Calculated properties

gas-phase reaction Si(NMe2)3(Me-amd) → Si(NMe2)2(Me-amd) + NMe2, Me-amd: N,N'-dimethylacetamidinato by ωB97M(2)//PBE0-D3(BJ) (remark: not checked against measurements) -> bond-breaking enthalpy at 298 K 366.6 kJ/mol
hydroxylated (-111) surface of monoclinic ZrO2, with 4.5 bridging OH groups per nm², reaction Ru(EtCp)2 → Ru(EtCp)* + EtCp* (Ru(EtCp)2 = bis(ethylcyclopentadienyl)ruthenium), in-plane cell area 1.33 nm² by optB88-vdW//r²SCAN+rVV10 (remark: r2SCAN+rVV10 missed its lab check on barriers; the saddle may be that of another motion) -> activation energy from the adsorbed state 2.32 eV, transition-state energy relative to the separated reactants 1.18 eV
gaseous Fe(C4H6)(CO)3⁺, doublet, cation of: (butadiene)tricarbonyliron by ωB97X-D3(BJ) -> zero-point energy 3.128 eV
amorphous oxide of In and Zn in the atomic ratio 1:3, O atom (neighbours In at 2.05 Å (which has 4 O), Zn at 2.12 Å (4 O), Zn at 2.14 Å (5 O), Zn at 2.19 Å (5 O); 2.74 Å from the defect) at an O vacancy (charge 0; the missing O was bonded to 1 In and 3 Zn; nearest metals In at 1.7 Å, Zn at 1.8 Å, Zn at 1.9 Å, Zn at 2.3 Å and Zn at 3.4 Å), 1 eV broadening applied, energy calibrant: measured ZnO peak by r²SCAN with a full core hole (remark: not checked against measurements; a learned potential made the glass) -> absolute height of the 1st of 4 peaks in the oxygen K-edge absorption spectrum 0.86 Mb, O K-edge absorption cross section at the 2nd of 4 peaks 0.86 Mb, O K-edge XANES peak cross-section (peak 3 of 4) 0.77 Mb, peak absorption cross section σ_peak at the oxygen K edge (4th peak out of 4) 0.34 Mb